| Formula | Symmetry | System | Theory | Remark | Result |
|---|---|---|---|---|---|
| otherwise clean GaSb(110) | - | reaction AsH3(g) + CH3* → AsH2* + CH4(g) (exchange with a surface group; the molecule's H atom bonds to the surface group's C atom, and the rest of the molecule stays on the surface) at a surface Ga atom, a neighbouring Sb bears H, 1.58 nm² cell | transition-state theory on ωB97M-V//r2SCAN+rVV10 | not checked against measurements | log rate (base 10, s⁻¹ per free site) with the gas at 1 Torr as the initial state, at 400 °C -3.2; log rate (base 10, s⁻¹ per free site) with the gas at 1 Torr as the initial state, at 550 °C -2.2; log rate (base 10, s⁻¹ per free site) with the gas at 1 Torr as the initial state, at 700 °C -1.6; log k (base 10, s⁻¹) referenced to the adsorbed state, T = 400 °C 2.0; log k (base 10, s⁻¹) referenced to the adsorbed state, T = 550 °C 3.7; log k (base 10, s⁻¹) referenced to the adsorbed state, T = 700 °C 4.9 |
| Ir(111) (clean surface) | - | ordered monolayer of the amine C18H39N (R-NH2 → RNH2*, R = octadecyl), grafting density 4.49 molecules/nm², 2 per simulation cell | rev-vdW-DF2 | this kind of calculation missed its lab check | adlayer thickness from the outermost atom of the uncoated surface to that of the adsorbates, disregarding hydrogen 20.3 Å |
| clean (100) surface of TiN | - | I atom (bonded to H, and to Ti of the surface) of intact adsorbed HI, 0.86 nm⁻² coverage | r2SCAN ΔSCF on r2SCAN+rVV10 geometries | its lab check passed, but had no case like this; at best metastable, as a reacted form is lower | binding energy of the I 3d5/2 photoemission line (zero at the Fermi level, calibrated using one measured line) 621.33 eV |
| amorphous In-Zn oxide (In:Zn = 2:1) | - | In atom (bonded to 5 O; 3.96 Å from the defect) at interstitial H (charge +1; as a hydroxyl; nearest metals Zn at 2.4 Å, In at 2.6 Å, In at 2.8 Å, In at 2.8 Å and In at 3.4 Å) | LAK on r2SCAN geometries | such values missed their lab check, which had only other elements; a learned potential made the glass; includes a lasting rearrangement of the glass | C_Q(¹¹⁵In) 176 MHz |
| amorphous In-Ga-Zn oxide (In:Ga:Zn = 3:2:1) | - | O atom (bonded to 1 In, 1 Ga and 1 Zn; 3.85 Å from the defect) at interstitial H (charge -1; as H on metal; nearest metals In at 1.8 Å, In at 2.2 Å, Zn at 2.8 Å, In at 3.2 Å and Ga at 3.4 Å) | HSE06 on r2SCAN geometries | such values missed their lab check; a learned potential made the glass; usually not the lowest form at this charge | C_Q(¹⁷O) 3.91 MHz |
| α-cristobalite SiO2(101) with 4.9 single Si-OH groups per nm² | - | reaction O-Mn(EtCp)* + NH3 → O-Mn(NH2)* + EtCpH (co-reactant's ligand exchange; following O-H* + Mn(EtCp)2 → O-Mn(EtCp)* + EtCpH; the grafted Mn is bonded to one O and one OH of the surface), 1.63 nm² surface cell | ωB97M-V//r2SCAN+rVV10 | r2SCAN+rVV10 missed its lab check on barriers; a lower path may exist; other bonds change too | Ea,rev (from adsorbed products) 1.69 eV |
| amorphous ternary oxide containing indium and gallium in a mole ratio of 3 to 1 | - | O atom (bonded to 4 In; 3.51 Å from the defect) at an O vacancy with one H 3.7 Å away (charge -1; as H on metal; the missing O was bonded to 2 In and 1 Ga; the metals nearest to the vacant site are In at 2.0 Å, In at 2.0 Å, In at 3.4 Å, In at 3.4 Å and In at 3.5 Å) | r²SCAN | not checked against measurements; a learned potential made the glass; metals trap two of the electrons, and in HSE06 such forms are almost never as stable as charge +1; without the cell's charged background, about 0.2 eV higher per unit of positive charge; with the core hole its sign may differ | initial-state ΔBE(O 1s) vs. the O mean in the defect-free film 0.48 eV; defect-induced initial-state shift in the O 1s binding energy of the same atom 0.06 eV |
| solution-phase equilibrium [Ce(C3H2O4)2(H2O)4]⁻ ⇌ [Ce(C3H2O4)2(OH)(H2O)2]²⁻ + H2O + H⁺ in water | - | ligand, in any protonation state: malonate | PBE0-D3(BJ)/SMD//B3LYP-D4 with no outer waters and a literature proton hydration energy | the same calculation in ωB97M-V/SMD missed its lab check; the method's mean absolute error on like measurements is 4.1 log units | negative base-10 logarithm of the acid dissociation constant at 25 °C 14.2 |
| (0001)-oriented α-Al2O3 with a hydroxylated surface (15.3 bridging OH sites/nm²) | - | band of the symmetric Si-Cl stretch of Cl bonded to Si (mixed with the motion of the slab's own bonds; one mode per cell) at the reacting site after the step O-H* + SiCl4 → O-SiCl3* + HCl, cell area 1.4 nm² | rev-vdW-DF2 | not checked against measurements; the product may have lower forms; less sure, as it couples to atoms that were held | IR intensity per cell with the field normal to the surface 32 km/mol |
| FeAl | Pm-3m | decohesion between adjacent (111) planes, cleaved between atomic layers 0.82 Å apart, one surface Fe-terminated and the other Al-terminated | r²SCAN | not checked against measurements; a lower, probably false magnetic state was set aside | relaxed work of separation W_sep in the 1×1 surface cell (both surfaces combined) 6.59 J m-2; sum of the unrelaxed surface energies of the two cleavage faces (γ1 + γ2) 6.87 J m-2; maximum traction under rigid separation 39.8 GPa; opening δ at σ_max 0.65 Å; unrelaxed cleavage energy per broken bond 0.50 eV |
| amorphous In2O3 | - | In atom (bonded to 6 O; 3.93 Å from the defect) at interstitial H (charge -1; as a hydroxyl; nearest metals In at 2.7 Å, In at 2.8 Å, In at 2.9 Å, In at 3.2 Å and In at 3.7 Å) | r²SCAN | such values missed their lab check, which had only other elements; a learned potential made the glass; metals trap two of the electrons, and in HSE06 such forms are almost never as stable as charge +1 | C_Q(¹¹⁵In) 169 MHz; quadrupolar asymmetry parameter ηQ 0.67 |
| gaseous TeI | - | name: tellurium monoiodide | G0W0@ωB97X-D3(BJ)//ωB97X-D3(BJ) | not checked against measurements | ionization energy of occupied level 1, counted from the highest, degenerate levels grouped 8.1 eV; ionization energy of occupied level 2, counted from the highest, degenerate levels grouped 8.4 eV; ionization energy of occupied level 3, counted from the highest, degenerate levels grouped 9.1 eV; ionization energy of occupied level 4, counted from the highest, degenerate levels grouped 10.4 eV; ionization energy of occupied level 5, counted from the highest, degenerate levels grouped 10.8 eV; ionization energy of occupied level 6, counted from the highest, degenerate levels grouped 11.2 eV |
| Ta in place of Hf paired with N in place of O at the 180° domain wall on (100) in polar orthorhombic (Pca21) HfO2 | - | with the tetragonal pattern reversed and the polar layers in register, charge 0, defect at (0, 0, 0) and (0.25, -0.25, 0.25) of the non-polar parent's cell, 3-fold O site, one defect per 51 Å² of wall, wall moving with oxygen crossing the cation plane | r2SCAN+rVV10 | not checked against measurements; the wall slides freely from some places | ΔE_barrier for the DW to pass the defect, overall, easier direction 0.279 eV; overall barrier to wall passage through the defect, higher-barrier direction 0.327 eV |
| CH3CH2O adsorbed on Ru(0001) precovered with 1.9 (MeCp) per nm² | - | 1.59 nm² cell | optB88-vdW//rev-vdW-DF2 | the same calculation in rev-vdW-DF2 missed its lab check on clean surfaces | formation energy taking CH4(g), H2O(g) and H2(g) as reference states 0.67 eV |
| MoC | P-6m2 | Ni diffusing by the vacancy mechanism, substitutional on the C site, paired with V_C | optB86b-vdW on r2SCAN geometries | not checked against measurements | Eb(solute–vacancy), with Eb > 0 for attraction 0.27 eV |
| amorphous In-Zn oxide (In:Zn = 1:1) | - | O atom (of a hydroxyl; neighbours Zn at 2.01 Å (which has 3 O), In at 2.17 Å (5 O); H at 1.001 Å; 1.0 Å from the defect) at an O vacancy holding two H (charge +2; as one H on metal and a hydroxyl; the missing O was bonded to 3 In and 1 Zn; nearest metals Zn at 1.8 Å, In at 2.2 Å, In at 2.3 Å, In at 2.8 Å and In at 3.0 Å) | LAK ΔSCF on r2SCAN geometries | a learned potential made the glass; without the cell's charged background, about 0.2 eV higher per unit of positive charge | O 1s BE shift vs. mean O BE of the defect-free film 1.55 eV |
| monoclinic HfO2 | P21/c | Pd dopant on a Hf site, charge +2, spin 1, about C1 symmetry, nucleus: O with 3 Hf at 2.16 to 2.22 Å, 2.61 Å from the atom with the most spin | HSE06 | - | isotropic ¹⁷O hyperfine constant A_iso -24.6 MHz; anisotropic ¹⁷O hyperfine coupling constant b (A∥ = a + 2b) -60.4 MHz; CQ(¹⁷O) -13.1 MHz; electric field gradient asymmetry parameter 0.03; ∫(ρ↑ − ρ↓) dV over the atom's Voronoi cell 0.785 electrons; s-orbital spin population in the atom's PAW sphere 0.012 electrons |
| non-crystalline In–Ga–Zn oxide with [In]:[Ga]:[Zn] = 1:3:6 | - | O atom (bonded to 1 Ga and 2 Zn; 2.95 Å from the defect) at an O vacancy (charge +2; the missing O was bonded to 1 Ga and 2 Zn; nearest metals Zn at 1.8 Å, Ga at 2.4 Å, Zn at 2.5 Å, Zn at 2.7 Å and Ga at 2.8 Å) | LAK on r2SCAN geometries | such values missed their lab check; a learned potential made the glass; includes a lasting rearrangement of the glass | C_Q(¹⁷O) -5.22 MHz |
| S-substituted In2O3 (Ia-3, 4.17% of the O sublattice, dopant concentration 1.9×10²¹ cm⁻³) | - | neutral dopants arranged periodically, fixed undoped r2SCAN cell, without spin-orbit interaction | HSE06 on r2SCAN geometries | this method missed its lab check; other states lie between the host-like edges | computed change in Eg with doping (host-like valence edge to host-like conduction edge) 0.156 eV |
| zinc blende Ge0.5Si0.5 | - | Pd dopant on a Ge site | HSE06 | - | highest stable charge q 1 e |
| MgZnSe2 | P-4m2 | P on Se's site, an ordered alloy | r2SCAN+rVV10 with HSE06 band edges | this method missed its lab check on levels | ZPL energy for electron capture by the 0 charge state 1.88 eV; Franck–Condon shift for electron capture at charge 0 0.39 eV; average phonon energy ⟨ħω⟩ for electron trapping at a defect of charge 0 33 meV; lower bound on the Huang–Rhys factor S for electron capture in charge state 0 11.7; classical activation energy for non-radiative electron capture by a centre of charge 0 1.43 eV; photoluminescence linewidth at 300 K for recombination of a conduction-band electron with the defect in charge state 0 0.36 eV |
| amorphous In-Ga-Zn oxide (In:Ga:Zn = 5:1:3) | - | In atom (bonded to 5 O; 2.83 Å from the defect) at an O vacancy (charge +2; the missing O was bonded to 1 In and 3 Zn; nearest metals Zn at 2.2 Å, In at 2.2 Å, Zn at 2.3 Å, Zn at 2.3 Å and In at 2.8 Å) | r²SCAN | not checked against measurements; a learned potential made the glass; without the cell's charged background, about 0.2 eV higher per unit of positive charge; with the core hole its sign may differ | initial-state ΔBE(In 1s) vs. the In mean in the defect-free film -0.09 eV; defect-induced initial-state shift in the In 1s binding energy of the same atom 0.22 eV |
| SiGe (F-43m) with Mn replacing 1.56% of the Ge atoms (3.7×10²⁰ cm⁻³) | - | ordered alloy, periodically repeated neutral dopants, lattice constants fixed at the undoped r2SCAN values, no SOC | TASK on r2SCAN geometries | not checked against measurements; its carriers are neither clearly free nor bound | conduction band energy at the L point with respect to the CBM in the pristine host 0.541 eV; L-valley energy shift with respect to the CB edge due to doping 0.011 eV |
| Mn substitution at Mo paired with a neighbouring H adatom, free-standing 2D 2H-MoSe2 | - | - | dielectric-dependent range-separated hybrid r2SCAN | the same atoms are lower as another defect; such values missed their lab check | (0/1+) donor level above the valence band 0.77 eV; (0/1+) donor level below the conduction band 1.67 eV; ε(+1/0) vs. vacuum -5.22 eV; (1−/0) acceptor level above the valence band 1.55 eV; (1−/0) acceptor level below the conduction band 0.89 eV; ε(0/-1) vs. vacuum -4.44 eV |